DFT results

With r2SCAN meta-GGA, we obtain for intermetallic LaNi2Ga2 (Fddd) a L* (CIELAB colour) of 75, an a* coordinate in CIELAB color space of 3, a yellowness (b*) of 3 and a chroma (C*ab) of 4.

Calculations on Hf2Mo (I4/mmm) with r2SCAN meta-GGA yield a L* (CIELAB colour) of 72, an a* coordinate in CIELAB color space of 3, a yellowness (b*) of -3 and a chroma (C*ab) of 4.

Calculations on intermetallic PdPtZn (Cm) with r2SCAN meta-GGA yield a L* (CIELAB colour) of 83, an a* coordinate in CIELAB color space of -1, a yellowness (b*) of 4 and a chroma (C*ab) of 4.

With r2SCAN meta-GGA, we obtain for intermetallic Y5Ir4Pd (P4/mmm) a L* (CIELAB colour) of 77, an a* coordinate in CIELAB color space of 4, a yellowness (b*) of 23 and a chroma (C*ab) of 23.

With r2SCAN meta-GGA, we obtain for yttrium molybdenum germanide (YMoGe) (Pnma) a L* (CIELAB colour) of 76, an a* coordinate in CIELAB color space of -1, a yellowness (b*) of 3 and a chroma (C*ab) of 3.

Calculations on intermetallic Ca3Mg2Rh (C2/c) with r2SCAN meta-GGA yield a L* (CIELAB colour) of 81, an a* coordinate in CIELAB color space of -1, a yellowness (b*) of 2 and a chroma (C*ab) of 2.

With r2SCAN meta-GGA, we obtain for Ba2NiAsN (P4/mmm) a L* (CIELAB colour) of 71, an a* coordinate in CIELAB color space of -2, a yellowness (b*) of 13 and a chroma (C*ab) of 13.

Calculations on intermetallic V3WFe2 (P4/mmm) with r2SCAN meta-GGA yield a L* (CIELAB colour) of 80, an a* coordinate in CIELAB color space of 0.00, a yellowness (b*) of 1 and a chroma (C*ab) of 1.

With r2SCAN meta-GGA, we obtain for intermetallic HfNiZn11 (C2/m) a L* (CIELAB colour) of 79, an a* coordinate in CIELAB color space of 0.00, a yellowness (b*) of 0.00 and a chroma (C*ab) of 0.00.

Calculations on intermetallic MgPd9Cu2 (P4/mmm) with r2SCAN meta-GGA yield a L* (CIELAB colour) of 85, an a* coordinate in CIELAB color space of 1, a yellowness (b*) of 3 and a chroma (C*ab) of 3.

Calculations on calcium zinc aluminum germanide (Ca2Zn4AlGe3) (P-4m2) with r2SCAN meta-GGA yield a L* (CIELAB colour) of 76, an a* coordinate in CIELAB color space of 1, a yellowness (b*) of -6 and a chroma (C*ab) of 6.

Calculations on intermetallic TaNb2Rh (Ama2) with r2SCAN meta-GGA yield a L* (CIELAB colour) of 85, an a* coordinate in CIELAB color space of -2, a yellowness (b*) of 0.00 and a chroma (C*ab) of 2.